SrPtSn [P213]
functional: PBEsol
formation energy: -0.79 eV/atom

Mo2SSeTe2 [#156]
functional: r²SCAN+D3(BJ)
formation energy: -0.55 eV/atom

InGa3NSb3 [P3m1]
functional: SevenNet-0 (machine-learned potential)
formation energy: 0.11 eV/atom

Ca3NiO4 [#167]
functional: r2SCAN
formation energy: -2.56 eV/atom

CaAgZnSi2 [#119]
functional: MACE-MPA-0 (machine-learned potential)
formation energy: -0.30 eV/atom

SrCuSb [P4/nmm]
functional: LDA
formation energy: -0.67 eV/atom

In4Sb3Se [#65]
functional: AM05
remark: doubtful: it includes the strain energy of another functional's geometry
formation energy: -0.11 eV/atom

Na3InCl6 [#146]
functional: HSE06
formation energy: -1.67 eV/atom

MoRuCoAl9 [#146]
functional: LDA
remark: doubtful: it includes the strain energy of another functional's geometry
formation energy: -0.29 eV/atom

Au5In [#155]
functional: PET-OMat-S (machine-learned potential)
formation energy: -0.10 eV/atom

Cu2SnBi [#156]
functional: PBEsol
formation energy: 0.02 eV/atom

Nb5IrGa2 [#139]
functional: PBEsol
formation energy: -0.21 eV/atom

MnCr2GeSe6 [R3]
functional: HSE06
remark: doubtful: it includes the strain energy of another functional's geometry
formation energy: -0.59 eV/atom

NbPt2 [#71]
functional: RPA@r²SCAN
formation energy: -0.76 eV/atom

Ca5CrSe6 [#12]
functional: r2SCAN
formation energy: -1.99 eV/atom

YSeCl [Pmmn]
functional: MACE-MPA-0+D3(BJ) (machine-learned potential)
formation energy: -2.18 eV/atom